Task: estimate the r2SCAN result for the (010) B33 HfPt surface.
Answer: surface energy 1.85 J m-2

Task: estimate the r2SCAN result for CdAl8B14 (space group P-6m2).
Answer: formation enthalpy -0.01 eV atom⁻¹

Task: estimate the HSE06 result for SrTa2Sb2O9 (space group R32).
Answer: theoretical minimum direct band gap 4.46 eV and theoretical E_gap with SO coupling 4.10 eV

Q: What does r2SCAN give for NdMg3 (space group Fm-3m)?
A: The bulk modulus B_0 is 41 GPa.